Calculated properties

With DFT-PBEsol, we obtain for BaCaPb (P4/nmm) a bulk modulus of 27 GPa.

Calculations on Sr6N2OF3 (C2/m) with DFT-PBEsol yield a bulk modulus of 50 GPa.

With SevenNet-0 (machine-learned potential), we obtain for Au8Ag3In2 (Cmmm) a bulk modulus of 83 GPa.

With DFT-PBEsol, we obtain for BaFeO6I (P312) (remark: not the ground state) a bulk modulus of 90 GPa.

With DFT-PBEsol, we obtain for Pd2Au7CuSn6 (Pm) a bulk modulus of 96 GPa.

With DFT-PBEsol, we obtain for MgCdSTe (Pmc21) a bulk modulus of 48 GPa.

With BEEF-vdW, we obtain for Ru2Cu7Al3 (P3m1) a bulk modulus of 140 GPa.

Calculations on WPd3 (Pmmn) with EAM (force field) yield a bulk modulus of 180 GPa.

With PET-OMat-S (machine-learned potential), we obtain for MoNiAs (P-62m) a bulk modulus of 194 GPa.

With DFT-HSE06, we obtain for Mg2TeS (Cmmm) a bulk modulus of 42 GPa.

With DFT-PBEsol, we obtain for HfZrN2 (Pmmn) a bulk modulus of 271 GPa.

Calculations on NaLi2Sc6Nb3N12 (Fmm2) with DFT-PBEsol yield a bulk modulus of 165 GPa.

Calculations on Ba8Pd4TeS3 (C2/m) with PET-OMAD-S+D3(BJ) (machine-learned potential) yield a bulk modulus of 39 GPa.

With DFT-PBEsol, we obtain for Tl4InBr5 (I4/m) a bulk modulus of 21 GPa.

With SevenNet-0 (machine-learned potential), we obtain for Mn2Co8Al3In3 (Pm) a bulk modulus of 161 GPa.

Calculations on ScZrRuIr (F-43m) with PET-OMAD-S (machine-learned potential) yield a bulk modulus of 176 GPa.

Calculations on Ag7Cu3 (P4/mmm) with MACE-MPA-0 (machine-learned potential) yield a bulk modulus of 90 GPa.

With DFT-PBEsol, we obtain for TaW2 (P21/m) a bulk modulus of 285 GPa.

With DFT-PBEsol, we obtain for Sr2Pt2InSn3 (Cm) a bulk modulus of 62 GPa.

Calculations on Ti4Mn4VFe3Al4 (P-43m) with MACE-MPA-0 (machine-learned potential) yield a bulk modulus of 135 GPa.

Calculations on PdPt2Si2 (P4/mbm) with DFT-PBEsol yield a bulk modulus of 217 GPa.

Calculations on GaAl2In3P3Sb3 (Pmm2) with DFT-PBEsol yield a bulk modulus of 58 GPa.

With DFT-PBEsol, we obtain for Sr3LiIn2 (P2/m) a bulk modulus of 25 GPa.

Calculations on Zr3Ni4Bi2Sb2 (I-42m) with SevenNet-0 (machine-learned potential) yield a bulk modulus of 107 GPa.

Calculations on Mg2RuGa (P63/mmc) with DFT-PBEsol yield a bulk modulus of 92 GPa.

Calculations on CsMgTlTe2 (C2/m) with DFT-PBEsol yield a bulk modulus of 14 GPa.

With PET-MAD-S 1.6 (machine-learned potential), we obtain for FrCsH2O2 (Cm) a bulk modulus of 22 GPa.

Calculations on FeCoNi2 (P-3m1) with MEAM (force field) yield a bulk modulus of 200 GPa.

With PET-OMat-S (machine-learned potential), we obtain for NbMo3Ir6Co6 (Imm2) a bulk modulus of 267 GPa.

With PET-OMAD-S (machine-learned potential), we obtain for CsK2InBr4 (I4/mmm) a bulk modulus of 15 GPa.

Calculations on BaP3 (C2/m) with DFT-r2SCAN yield a bulk modulus of 46 GPa.

With SevenNet-l3i5 (machine-learned potential), we obtain for La2Fe2CoPtB4 (C222) a bulk modulus of 109 GPa.